DFT results

crystal & space group & system & method & remark & result \\
\hline
LaInS$_{2}$ & P6$_{3}$/mmc, #194 & neutral S-site vacancy (VS) & r²SCAN+rVV10 & - & change in net magnetic moment per vacancy 0.00 Bohr magnetons \\
Sc$_{2}$Zr$_{17}$Cu$_{6}$Ga$_{3}$Si$_{25}$S$_{4}$ & Amm2, #38 & - & DFT (r2SCAN) & - & E$_{f}$ -0.8 eV atom⁻¹ \\
GaGe$_{2}$P & R3m, #160 & - & the study of doping limits (r²SCAN, against HSE06's band edges) & - & p-type pinning energy relative to the VBM -0.59 eV \\
Li$_{7}$ScHf$_{2}$N$_{6}$ & P-31m, #162 & neutral N-site vacancy (VN), N-rich & DFT (r2SCAN) & - & E$_{f}$ 4.6 eV \\
KTl$_{3}$Zn$_{2}$B$_{4}$O$_{10}$ & P-1, #2 & - & DFT (r2SCAN) & - & incompressibility 25 GPa \\
Pb$_{4}$La$_{2}$O$_{11}$ & P2$_{1}$/c, #14 & - & DFT (r2SCAN) & - & mass per unit volume 8.67 g cm⁻³; cohesion energy 4.75 eV atom⁻¹ \\
CuTaS$_{3}$ & Pnma, #62 & H interstitial (H$_{i}$) & a hydrogen-like model (on r²SCAN's band mass) & a hydrogen-like estimate & donor ionization energy 0.07 eV; depth ΔE of the deepest defect level from the closer of E$_{c}$ and E$_{v}$ 0.07 eV \\
Ca$_{3}$CdZnAs$_{2}$Se$_{2}$ & R3m, #160 & - & r²SCAN+rVV10 & - & incompressibility 58 GPa \\